First-principles data

Calculations on FeCeGe3 (I4mm) (at 5 gigapascals) with PBEsol (remark: doubtful: the average over energy may be far from the value at the Fermi level itself, and can even change the other way) yield a DOS within ~0.2 eV of EF of 0.963 states/eV per atom.

With DD-RSH-CAM, we obtain for CsHS (P21/m) a theoretical band gap Eg of 6.02 eV.

Calculations on HfTa2Nb2 (C2/m) with r2SCAN yield an E_form of 0.06 eV atom⁻¹.

Calculations on NbHfSi2C4 (P3m1) with HSE06 yield a volume per atom of 12.6 A^3/atom.

With PET-MAD-S 1.6+D3(BJ) (machine-learned potential), we obtain for Au2Li6IBr3 (C2) a lowest optical phonon frequency at Γ (imaginary shown as negative) of -26.43 cm^-1.

Calculations on MgScCuPt (P4mm) with PBEsol (remark: doubtful) yield an average electron speed at the Fermi level of 5.547 10⁵ m/s.

Calculations on Cu3TlSeS (C2/m) with LDA yield an E_form of -0.21 eV atom⁻¹.

Calculations on Sc3Na2RbS6 (Cm) with HSE12 (remark: doubtful) yield a mh* (harmonic average over directions) of 0.556 m_0.

With PBEsol, we obtain for ZnCa2Sr (P4/mmm) a lowest optical phonon frequency at Γ (imaginary shown as negative) of 57.36 cm^-1, a ρph(300 K) in the ab plane of 25.05 μΩ-cm, a c-axis ρe-ph at 300 K of 18.27 μΩ-cm, an electron-phonon coupling parameter of 0.224 and an electron mean free path λ (300 K) of 9.408 nm.

With LDA, we obtain for ZrLu3 (Pm-3m) (remark: doubtful) an average electron speed at the Fermi level of 3.176 10⁵ m/s.

Calculations on GaInLa2O6 (R-3) with LDA (remark: doubtful: the cell and its end members may not have kept one structure) yield a mixing enthalpy with respect to R-3c LaGaO3 and R-3c LaInO3 of 10.35 meV per atom.

With Stillinger-Weber (force field), we obtain for Zn2HgCdS4 (Cm) a volume per atom of 22.3 A^3/atom.